Calculated properties

r²SCAN shifted to the HSE06 gap+SOC gives KPb2BiCl8 in P2/m a RI (long-wavelength limit) of 2.01, an ε∞ of 4.04, a n(589 nm) of 2.12, a double refraction at long wavelengths of 0.060, an optical anisotropy Δn (589 nm) of 0.080 and an Abbe's number of 10.
r²SCAN+rVV10 shifted to the HSE06 gap predicts that C3H5LiO4 in P21/c has a RI (long-wavelength limit) of 1.52, an ε∞ of 2.32, a n(589 nm) of 1.54, a double refraction at long wavelengths of 0.073, an optical anisotropy Δn (589 nm) of 0.075 and an Abbe's number of 67.
r²SCAN shifted to the HSE06 gap predicts that triclinic Cs3Pb2P7O21 in P-1, triclinic has a RI (long-wavelength limit) of 1.65, an ε∞ of 2.72, a n(589 nm) of 1.67, a double refraction at long wavelengths of 0.014, an optical anisotropy Δn (589 nm) of 0.015 and an Abbe's number of 54.
r²SCAN shifted to the HSE06 gap gives rhombohedral CaGeF6 in R-3, rhombohedral a RI (long-wavelength limit) of 1.39, an ε∞ of 1.94, a n(589 nm) of 1.40, a double refraction at long wavelengths of 0.001, an optical anisotropy Δn (589 nm) of 0.001 and an Abbe's number of 110.
r²SCAN shifted to the HSE06 gap gives Dy3CuGeS7 in P63 a RI (long-wavelength limit) of 2.60, an ε∞ of 6.76, a n(589 nm) of 2.76, a double refraction at long wavelengths of 0.050, an optical anisotropy Δn (589 nm) of 0.070 and an Abbe's number of 13.
r²SCAN+rVV10 shifted to the HSE06 gap gives cubic SrEuAuSb in F-43m, cubic a RI (long-wavelength limit) of 4.88, an ε∞ of 23.8, a n(589 nm) of 3.63, an absorption threshold for vertical transitions at α = 1 μm⁻¹ of 0.83 eV, a calculated absorption threshold measured from the band-gap energy of 0.31 eV and an absorption threshold for vertical transitions at α = 10 μm⁻¹ of 0.85 eV.
r²SCAN shifted to the HSE06 gap gives monoclinic Ti2CoRhAs2 in Pm, monoclinic a RI (long-wavelength limit) of 4.06, an ε∞ of 16.5, a n(589 nm) of 5.30, a double refraction at long wavelengths of 0.040, an optical anisotropy Δn (589 nm) of 0.170 and an absorption threshold for vertical transitions at α = 1 μm⁻¹ of 1.98 eV.
r²SCAN shifted to the HSE06 gap gives rhombohedral CsNa2Cu3P2 in R-3m, rhombohedral a RI (long-wavelength limit) of 2.93, an ε∞ of 8.57, a n(589 nm) of 4.21, a double refraction at long wavelengths of 0.441, an optical anisotropy Δn (589 nm) of 1.654 and an absorption threshold for vertical transitions at α = 1 μm⁻¹ of 1.14 eV.
r²SCAN+U shifted to the HSE06 gap gives trigonal Cs3Li2UCl9 in P-3m1, trigonal a RI (long-wavelength limit) of 1.68, an ε∞ of 2.81, a n(589 nm) of 1.70, a double refraction at long wavelengths of 0.002, an optical anisotropy Δn (589 nm) of 0.002 and an Abbe's number of 41.
r²SCAN+rVV10 shifted to the HSE06 gap gives BaZrS3 in Pm-3m a RI (long-wavelength limit) of 2.84, an ε∞ of 8.07, a n(589 nm) of 3.49, an absorption threshold for vertical transitions at α = 1 μm⁻¹ of 1.67 eV, a calculated absorption threshold measured from the band-gap energy of 0.46 eV and an absorption threshold for vertical transitions at α = 10 μm⁻¹ of 2.08 eV.
r²SCAN shifted to the HSE06 gap gives tetragonal SrMnPF in P4/nmm, tetragonal a RI (long-wavelength limit) of 2.59, an ε∞ of 6.71, a n(589 nm) of 3.12, a double refraction at long wavelengths of 0.397, an optical anisotropy Δn (589 nm) of 0.846 and an absorption threshold for vertical transitions at α = 1 μm⁻¹ of 1.99 eV.
r²SCAN+rVV10 shifted to the HSE06 gap predicts that monoclinic Rb5InBr6 in C2/m, monoclinic has a RI (long-wavelength limit) of 1.72, an ε∞ of 2.95, a n(589 nm) of 1.76, a double refraction at long wavelengths of 0.001, an optical anisotropy Δn (589 nm) of 0.001 and an Abbe's number of 22.